Computed values

β-Si3N4(0001) surface with 6.0 NH2 and 6.0 NH groups per nm², N atom (in C2H11AlHfN3; bonded to 2 H, Al and Hf) of the adsorbed product of the step Hf-N-H* + AlMe3 → Hf-N-AlMe2* + CH4 (earlier: HfCl4 binds at N-H and loses Cl as HCl, then NH3 replaces the grafted group's Cl with NH2, releasing HCl (three times)), at a coverage of 0.67/nm² by r²SCAN ΔSCF on r²SCAN+rVV10 geometries (remark: not checked against measurements; the product may have lower forms) -> XPS chemical shift of N 1s vs. N bonded to 3 H in NH3(g) -3.66 eV, initial-state part of BE(N 1s) − BE(1s of N bonded to 3 H in NH3 gas) -1.23 eV, N 1s BE shift due to final-state effects, referenced to N with 3 bonded H neighbors in NH3 vapor -2.43 eV
am-Al2O3 with a surface OH concentration of 7.2 per nm², N atom (in C12H31N4W; bonded to C and W; one of 2 alike) of reacted W(NtBu)2(NMe2)2 (turned into C12H31N4W (with H from the slab, on O)), at a coverage of 0.45/nm² by HSE06 ΔSCF on r²SCAN+rVV10 geometries (remark: not checked against measurements; one small patch, and a learned potential made the glass; the surface is metastable, as it has a lower form; other products may be lower) -> core-level N 1s binding-energy shift (relative to N bonded to C and W in gaseous W(NtBu)2(NMe2)2) 0.59 eV
Si3N4-on-silicon system with (001) substrate orientation, N atom (bonded to 3 Si at 1.78 to 1.84 Å; 2.4 Å from the defect's centre; 2.5 Å into the amorphous Si3N4 from the interface) at an N vacancy (charge -1; 3.3 Å into the amorphous Si3N4 from the interface) in a stack by PBEsol ΔSCF on HSE06 geometries (remark: atoms' shifts narrowly missed their lab check; one small model of the interface) -> change in the same atom's N 1s binding energy on introducing the defect -1.72 eV, N 1s core-level shift in the initial-state approximation, with respect to the same atom in the absence of the defect -1.70 eV, core-hole screening contribution to the N 1s shift with respect to the same atom in the absence of the defect -0.02 eV
low-cristobalite SiO2 (101) facet terminated by single silanols at 4.9/nm², N atom (in Cl2H2MoNO; bonded to 2 H and Mo; donating an H bond to O) of the adsorbed product of the step O-MoOCl3* + NH3 → O-MoOCl2(NH2)* + HCl (earlier: MoOCl4 binds at O-H and loses Cl as HCl), at a coverage of 0.61/nm² by PBEsol ΔSCF on r²SCAN+rVV10 geometries (remark: not checked against measurements; the product may have lower forms; less sure, as electrons probably drifted into a level that the hole pulls down) -> XPS chemical shift of N 1s vs. N bonded to 3 H in NH3(g) -1.20 eV
Ir(111), with a quarter layer of O in fcc hollows (2×2), N atom (bonded to 2 H and N, and to Ir of the surface) of intact adsorbed N2H4, coverage 0.98 per nm² by PBEsol ΔSCF on r²SCAN+rVV10 geometries (remark: not checked against measurements) -> N 1s core-electron binding energy shift (ΔCEBE) from N attached to 2 H and another N in an isolated N2H4 molecule, with the adsorbate-free slab's work function added 0.37 eV
Si4O5N2-on-silicon system with (001) substrate orientation, N atom (bonded to 3 Si at 1.69 to 1.72 Å; 4.9 Å from the defect's centre; 1.9 Å into the amorphous Si4O5N2 from the interface) at interstitial H (charge -1; 1.4 Å into the Si from the interface) in a stack by r²SCAN ΔSCF on HSE06 geometries (remark: atoms' shifts narrowly missed their lab check; one small model of the interface) -> N 1s CLS vs. mean BE inside defect-free a-Si4O5N2 -1.17 eV
bare Ru(0001) slab, N atom (bonded to 2 C and Zr, and to Ru of the surface; one of 3 alike) of intact adsorbed Zr(NMe2)4, at a coverage of 0.99/nm² by RPBE ΔSCF on r²SCAN+rVV10 geometries (remark: not checked against measurements) -> N 1s binding energy shift relative to N bonded to 2 C and Zr in gas-phase Zr(NMe2)4, with the work function of the adsorbate-free surface added 0.70 eV
wurtzite GaN (No. 186), Ge_Ga center, charge +1, atom: N with 1 Ge at 1.88 Å and 3 Ga at 1.99 to 2.00 Å, 1.9 Å from the defect by HSE06 ΔSCF on r²SCAN geometries (remark: such values missed their lab check) -> E_B(N 1s) − E_B(N 1s, perfect crystal) 0.96 eV